At the DFT (r2SCAN) level, Sr7Ru2O12 (R32) shows a shear modulus μ of 52 GPa and a tensile modulus of 134 GPa.
According to r2SCAN+U, FeLi<sub>2</sub>F<sub>4</sub> (C2/m) has a shear modulus μ of 23 GPa and a tensile modulus of 58 GPa.
At the r2SCAN+U+rVV10 level, Cu<sub>9</sub>Si<sub>12</sub>CO<sub>32</sub>F<sub>6</sub> (P-1) shows a shear modulus μ of 27 GPa and a tensile modulus of 71 GPa.
At the r2SCAN+U level, Cr<sub>4</sub>Cu<sub>8</sub>Ge<sub>7</sub>O<sub>24</sub> (P-3m1) shows a shear modulus μ of 66 GPa and a tensile modulus of 176 GPa.
At the DFT (r2SCAN) level, ScNbFe3Al (R3m) shows a shear modulus μ of 77 GPa and a tensile modulus of 193 GPa.
According to r2SCAN+U+rVV10, WMn<sub>2</sub>CdO<sub>6</sub> (P-1) has a shear modulus μ of 42 GPa and a tensile modulus of 114 GPa.
According to DFT (r2SCAN), ZnPt3O4 (Cmmm) has a shear modulus μ of 42 GPa and a tensile modulus of 118 GPa.
According to DFT (r2SCAN), TaAcO<sub>4</sub> (C2/c) has a shear modulus μ of 45 GPa and a tensile modulus of 117 GPa.